GGA-PBEsol gives Al2 Ga2 In1 Sb5 (R3m) a lowest zone-center optical phonon frequency (negative if imaginary) of 28.83 cm^-1.
MS2 predicts that N1 Ti1(110) (9.0 Å thick film) has an electron work function of 3.04 eV. In the lab, N1 Ti1 (Fm-3m) shows a work function of 4.7 eV.
r²SCAN gives Al2 As5 Ga4 N1 (Pm) an a of 6.697 Å, a b-axis length of 3.859 Å and a c-axis lattice parameter of 9.428 Å.
rSCAN predicts that Cl4 Cs3 K1 (Pm-3m) (remark: doubtful: it includes the strain energy of another functional's geometry) has a ΔH$_{mix}$ relative to KCl (Fm-3m) and CsCl (Fm-3m) of 30.32 meV per atom.
PET-MAD-S 1.6 (machine-learned potential) gives YSc5N6 (C2/m) a compression modulus of 183 GPa.
GGA-PBE predicts that Au1 Ni2 Ti1 Zn2(110) (P4mm) (6.3 Å thick film) has an electron work function of 4.52 eV.
vdW-DF2 gives Nb1 O5 V1 (Pmc2$_{1}$) (remark: doubtful: it relaxed to a cell whose proportions differ from the given one's by over 8%) a hole conductivity effective mass (directional harmonic mean) of 3.219 m0.
GGA-PBE gives D022 NbAl$_{3}$ (remark: doubtful: it includes the strain energy of another functional's geometry) a formation energy of -0.42 eV/atom.